compound & symmetry & system & functional & remark & result \\
\hline
Ag2P2Se7 & C2/m & - & r2SCAN meta-GGA & - & formation enthalpy 0.12 eV/atom \\
MgMnRu4Ga2 & P4/mmm & P4/mmm order with 100% unlike pairs & DFT (PBEsol) & - & V/N 13.4 Å3/atom \\
TeAsI & P21/m & +2.4% biaxial strain in the (100) plane, other dimensions held & PBEsol+D3(BJ) & - & directionally averaged hole effective mass (harmonic mean) 0.973 m₀ \\
Rh2RuAl4 & R3m & +2% biaxial strain in the (0001) plane, other dimensions held & PET-OMat-S (machine-learned potential) & - & strain energy 11.14 meV/atom; mean biaxial stress (tension positive) 5.778 GPa \\
CuCrTe2 & R-3m & at 8 GPa & HSE06 hybrid DFT & doubtful: it relaxed to a cell whose proportions differ from the given one's by over 8% & net magnetization 0.75 μB/atom \\
B20 manganese silicide & - & - & PBEsol+DMFT & - & maximum PM-phase persistent d-shell moment 0.665 μ_B; maximum instantaneous local moment of a d shell 1.958 μ_B; quasiparticle mass renormalisation 1.829 \\
ScPtNiGa & P63mc & - & r2SCAN meta-GGA & - & average DOS within approximately ±0.2 eV of the Fermi level 0.631 states/eV per atom \\
CrCoF6 & R-3 & - & DFT (PBEsol) & - & formation enthalpy -2.22 eV/atom \\
lead(II) telluride & P63/mmc & started as wurtzite & DFT (PBEsol) & - & elastic stiffness constant C11 44.99 GPa; elastic stiffness constant C12 47.47 GPa; elastic stiffness constant C13 5.84 GPa; elastic stiffness constant C33 95.48 GPa; elastic stiffness constant C44 8.42 GPa; E − E(NiAs-type) 97.77 meV/atom \\
Lu2InSi2 & Immm & - & r2SCAN meta-GGA & - & calculated bandgap 0.00 eV \\
TiSiGe & Fdd2 & +3% uniaxial strain along [100] & DFT (PBEsol) & - & V/N 15.0 Å3/atom \\
MoTa2W5 & Pm & - & HSE03 & - & calculated bandgap 0.00 eV \\